Computed values

V2SnO6 (R3m, no. 160) by r²SCAN => magnetic moment 0.00 μB per atom